Within PBE+D3(BJ), Al2 S2 Se1 (P-3m1) is found to have a lowest q = 0 optical phonon frequency ν_opt (minus sign if imaginary) of -111.5 cm-1. Within PET-OMAD-S (machine-learned potential), Mg2PbPBr3 (P4/mmm) is found to have a lowest q = 0 optical phonon frequency ν_opt (minus sign if imaginary) of 14.63 cm-1. Ba1 O6 Sr1 Ti2 (R3m) was studied in MACE-MPA-0 (machine-learned potential), where its lowest q = 0 optical phonon frequency ν_opt (minus sign if imaginary) equals 81.74 cm-1. Within GFN1-xTB (tight binding), a sheet of BN is found to have a lowest q = 0 optical phonon frequency ν_opt (minus sign if imaginary) of 695.3 cm-1. Within PET-MAD-S 1.6 (machine-learned potential), ordered Sn1.5Ge0.5Pb (Imm2) is found to have a lowest q = 0 optical phonon frequency ν_opt (minus sign if imaginary) of 24.24 cm-1. Within PBEsol, a sheet of PbSe is found to have a lowest q = 0 optical phonon frequency ν_opt (minus sign if imaginary) of 34.75 cm-1. S1 Zn1 (P6422) was studied in PBE, where its lowest q = 0 optical phonon frequency ν_opt (minus sign if imaginary) equals 55.91 cm-1. ordered Sc0.75Al0.25N (P-43m) (+1.5% [110] uniaxial strain) was studied in SevenNet-0+D3(BJ) (machine-learned potential), where its lowest q = 0 optical phonon frequency ν_opt (minus sign if imaginary) equals 210.1 cm-1. Ga1 Sb1 (-1.5% [111] uniaxial strain) was studied in PBEsol, where its lowest q = 0 optical phonon frequency ν_opt (minus sign if imaginary) equals 222.4 cm-1. An atomically thin sheet of Ga1 Se1 was studied in PBEsol, where its lowest q = 0 optical phonon frequency ν_opt (minus sign if imaginary) equals 49.11 cm-1. Within PBEsol, L12 Pd3Au (biaxial ε∥ = +1%, (110) plane) is found to have a lowest q = 0 optical phonon frequency ν_opt (minus sign if imaginary) of 122.7 cm-1. Al1 N1 (Fm-3m) (biaxial ε∥ = -1%, (001) plane) was studied in PBE, where its lowest q = 0 optical phonon frequency ν_opt (minus sign if imaginary) equals 400.6 cm-1. Within PBEsol, Ba1 O3 Ti1 (Amm2) (biaxial ε∥ = +2.4%, (100) plane) is found to have a lowest q = 0 optical phonon frequency ν_opt (minus sign if imaginary) of 151.4 cm-1. Within GFN1-xTB (tight binding), InGaP2 (P3m1) (-1.2% biaxial strain in the (0001) plane) is found to have a lowest q = 0 optical phonon frequency ν_opt (minus sign if imaginary) of 53.13 cm-1. ordered In0.5Ga0.5N (P-4m2) (biaxial ε∥ = +1%, (001) plane) was studied in r²SCAN+D4, where its lowest q = 0 optical phonon frequency ν_opt (minus sign if imaginary) equals 153.6 cm-1. Al2 Fe2 Hf1 Zr1 (P-62m) was studied in PET-OMat-S (machine-learned potential), where its lowest q = 0 optical phonon frequency ν_opt (minus sign if imaginary) equals 69.25 cm-1. Within LDA, zinc-blende CdO (biaxial ε∥ = -2%, (110) plane) is found to have a lowest q = 0 optical phonon frequency ν_opt (minus sign if imaginary) of 350.3 cm-1. Within SevenNet-l3i5 (machine-learned potential), N2 V1 W1 (Pmm2) is found to have a lowest q = 0 optical phonon frequency ν_opt (minus sign if imaginary) of 129.3 cm-1. Within SevenNet-0 (machine-learned potential), Ge2 Pb1 Si1 (R3m) (remark: doubtful: it relaxed to a cell whose proportions differ from the given one's by over 8%) is found to have a lowest q = 0 optical phonon frequency ν_opt (minus sign if imaginary) of 42.21 cm-1. wurtzite CdTe was studied in Stillinger-Weber (force field), where its lowest q = 0 optical phonon frequency ν_opt (minus sign if imaginary) equals 47.63 cm-1. Within PET-OMAD-S (machine-learned potential), fluorite-type CoSi2 (biaxial ε∥ = -1.5%, (001) plane) is found to have a lowest q = 0 optical phonon frequency ν_opt (minus sign if imaginary) of 316.3 cm-1. wurtzite Si0.5Ge0.5 (P63mc) (biaxial ε∥ = +1.2%, (0001) plane) was studied in MACE-MPA-0 (machine-learned potential), where its lowest q = 0 optical phonon frequency ν_opt (minus sign if imaginary) equals 91.91 cm-1. An atomically thin sheet of Ge1 P1 (+2.25% equibiaxial in-plane strain) was studied in PBEsol, where its lowest q = 0 optical phonon frequency ν_opt (minus sign if imaginary) equals 61.91 cm-1. Ag5 Cu1 Sn2 (Immm) was studied in PBE, where its lowest q = 0 optical phonon frequency ν_opt (minus sign if imaginary) equals 36.70 cm-1. Within LDA, fluorite-type Al2Cu (Fm-3m) (-3% biaxial strain in the (001) plane, other dimensions held) is found to have a lowest q = 0 optical phonon frequency ν_opt (minus sign if imaginary) of 299.9 cm-1. Mo2 Se7 Te1 W2 (Pm) was studied in PET-OMAD-S+D3(BJ) (machine-learned potential), where its lowest q = 0 optical phonon frequency ν_opt (minus sign if imaginary) equals 31.77 cm-1. Within PBE, Mg1 Pb1 Se2 (P3m1) is found to have a lowest q = 0 optical phonon frequency ν_opt (minus sign if imaginary) of 25.06 cm-1. Ir1 K1 Lu1 O4 (I4mm) was studied in SevenNet-l3i5 (machine-learned potential), where its lowest q = 0 optical phonon frequency ν_opt (minus sign if imaginary) equals -114.1 cm-1. Within Tersoff (force field), Ge2 Si1 (I-4m2) (biaxial ε∥ = -1%, (001) plane) is found to have a lowest q = 0 optical phonon frequency ν_opt (minus sign if imaginary) of 138.0 cm-1. K2TaBiO6 (Amm2) was studied in MACE-MPA-0 (machine-learned potential), where its lowest q = 0 optical phonon frequency ν_opt (minus sign if imaginary) equals 76.13 cm-1. Within MACE-MPA-0 (machine-learned potential), Al3 O6 Y1 (R3) is found to have a lowest q = 0 optical phonon frequency ν_opt (minus sign if imaginary) of 160.3 cm-1. Sr2ZnN2 (I4/mmm) was studied in optB88-vdW, where its lowest q = 0 optical phonon frequency ν_opt (minus sign if imaginary) equals 109.5 cm-1.